DFT results

K3La3CeS8 in R-3m / r2SCAN+rVV10 / absolute value of the nuclear quadrupole coupling constant of lanthanum 38.7 MHz / frequency of the uppermost La NQR line 8.24 MHz / Vzz(Ce) 8.28 ×10²¹ V/m² / η of the EFG at Ce 0.00
LiCo(SO4)(OH) in P21/c / r2SCAN+U / absolute value of the nuclear quadrupole coupling constant of cobalt 92.9 MHz / frequency of the uppermost Co NQR line 18.2 MHz / Vzz(H) 3.73 ×10²¹ V/m² / η of the EFG at H 0.02 / absolute value of the nuclear quadrupole coupling constant of hydrogen 0.258 MHz / frequency of the uppermost H NQR line 0.195 MHz
La2CoCu in P4/mmm / r²SCAN / absolute value of the nuclear quadrupole coupling constant of cobalt 4.08 MHz / frequency of the uppermost Co NQR line 0.875 MHz / Vzz(Cu) -1.23 ×10²¹ V/m² / η of the EFG at Cu 0.00 / absolute value of the nuclear quadrupole coupling constant of copper 6.53 MHz / frequency of the uppermost Cu NQR line 3.27 MHz
Rh3InAl2 in P4/mmm / r²SCAN / absolute value of the nuclear quadrupole coupling constant of aluminum 0.310 MHz / frequency of the uppermost Al NQR line 0.093 MHz
Ba2Sr3Zn2 in Cmmm / r²SCAN / absolute value of the nuclear quadrupole coupling constant of zinc 2.14 MHz / frequency of the uppermost Zn NQR line 0.635 MHz
Ag6V2O5(AsO4)2 in C2/c / r²SCAN / absolute value of the nuclear quadrupole coupling constant of arsenic 16.9 MHz / frequency of the uppermost As NQR line 9.13 MHz
ScZrAg6 in Pmm2 / r²SCAN / absolute value of the nuclear quadrupole coupling constant of zirconium 12.5 MHz / frequency of the uppermost Zr NQR line 3.67 MHz
BaPt2Ga2 in Fddd / r²SCAN / absolute value of the nuclear quadrupole coupling constant of gallium 46.9 MHz / frequency of the uppermost Ga NQR line 25.1 MHz
Sr3Zn2Ga2 in C2/m / r²SCAN / absolute value of the nuclear quadrupole coupling constant of gallium 14.4 MHz / frequency of the uppermost Ga NQR line 7.20 MHz
SrGa2Te4 in I422 / r2SCAN+rVV10 / absolute value of the nuclear quadrupole coupling constant of gallium 3.92 MHz / frequency of the uppermost Ga NQR line 1.97 MHz / Vzz(Te) -35.8 ×10²¹ V/m² / η of the EFG at Te 0.36
Gd2PtAl4Ge2 in I4/mmm / r²SCAN / absolute value of the nuclear quadrupole coupling constant of aluminum 13.1 MHz / frequency of the uppermost Al NQR line 3.66 MHz / Vzz(Ge) -0.53 ×10²¹ V/m² / η of the EFG at Ge 0.07 / absolute value of the nuclear quadrupole coupling constant of germanium 2.50 MHz / frequency of the uppermost Ge NQR line 0.417 MHz
RhCuZnGa in Pmmm / r²SCAN / absolute value of the nuclear quadrupole coupling constant of gallium 18.9 MHz / frequency of the uppermost Ga NQR line 9.66 MHz
RbPdH in Cmcm / r²SCAN / absolute value of the nuclear quadrupole coupling constant of hydrogen 0.042 MHz / frequency of the uppermost H NQR line 0.039 MHz
Hf3Ti2Al in Cmmm / r²SCAN / absolute value of the nuclear quadrupole coupling constant of aluminum 1.79 MHz / frequency of the uppermost Al NQR line 0.496 MHz
La2Mn2Ge2N in C2/m / r²SCAN / absolute value of the nuclear quadrupole coupling constant of manganese 34.2 MHz / frequency of the uppermost Mn NQR line 10.2 MHz / Vzz(Ge) 12.5 ×10²¹ V/m² / η of the EFG at Ge 0.07 / absolute value of the nuclear quadrupole coupling constant of germanium 59.2 MHz / frequency of the uppermost Ge NQR line 9.86 MHz
Na2MnCl5 in Cmcm / r2SCAN+U+rVV10 / absolute value of the nuclear quadrupole coupling constant of manganese 3.12 MHz / frequency of the uppermost Mn NQR line 0.934 MHz
Fe2RhCu in Cmmm / r²SCAN / absolute value of the nuclear quadrupole coupling constant of copper 13.0 MHz / frequency of the uppermost Cu NQR line 6.51 MHz
Nd3NiGaSe7 in P63 / r²SCAN / absolute value of the nuclear quadrupole coupling constant of gallium 3.97 MHz / frequency of the uppermost Ga NQR line 1.98 MHz
MgMn2S4 in I41/amd / r²SCAN / absolute value of the nuclear quadrupole coupling constant of manganese 10.8 MHz / frequency of the uppermost Mn NQR line 3.10 MHz / Vzz(S) -3.78 ×10²¹ V/m² / η of the EFG at S 0.14 / absolute value of the nuclear quadrupole coupling constant of sulfur 6.35 MHz / frequency of the uppermost S NQR line 3.18 MHz
Ag9Ge2O8I in C2/m / r²SCAN / absolute value of the nuclear quadrupole coupling constant of iodine 117 MHz / frequency of the uppermost I NQR line 31.7 MHz
MgNi2Al9 in I41/amd / r²SCAN / absolute value of the nuclear quadrupole coupling constant of nickel 5.13 MHz / frequency of the uppermost Ni NQR line 2.58 MHz
CaLaSeS in R3m / r2SCAN+rVV10 / absolute value of the nuclear quadrupole coupling constant of lanthanum 9.38 MHz / frequency of the uppermost La NQR line 2.01 MHz / Vzz(Se) 1.13 ×10²¹ V/m² / η of the EFG at Se 0.00 / Vzz(S) -0.34 ×10²¹ V/m² / η of the EFG at S 0.00
Fr4BiBr in C2/c / r2SCAN+rVV10 / absolute value of the nuclear quadrupole coupling constant of bromine 47.1 MHz / frequency of the uppermost Br NQR line 23.6 MHz
RbMnBi in P4/nmm / r2SCAN+rVV10 / absolute value of the nuclear quadrupole coupling constant of manganese 10.5 MHz / frequency of the uppermost Mn NQR line 3.14 MHz / Vzz(Bi) 1.25 ×10²¹ V/m² / η of the EFG at Bi 0.00 / absolute value of the nuclear quadrupole coupling constant of bismuth 12.7 MHz / frequency of the uppermost Bi NQR line 2.12 MHz